DFT results

Crystal	Space group	Functional	Result
intermetallic ScPt₂In	Cmcm	r²SCAN	electronic density of states near the Fermi level (within about 0.2 eV) 0.453 states/eV per atom
Cd₅HgS₅Se	P3m1	r²SCAN	minimum optical phonon frequency ω_min at the Γ point (imaginary modes negative) 19.07 cm-1; Tr(κ_L)/3 at 300 K 2.604 W/mK; lattice thermal conductivity κ_⊥ (normal to c) at 300 K 3.292 W/mK; mean phonon thermal conductivity κ_ph at 300 K, excluding phonon-isotope scattering 2.681 W/mK